{"compound": "Ca₂HfZrSbP₃", "space_group": "Pm, No. 6", "system": "+0.5% biaxial strain in the (001) plane", "method": "r2SCAN", "longest center-to-vertex distance in the Hf coordination polyhedron [Å]": 2.887, "εzz (z normal to the (001) plane) [%]": -0.392}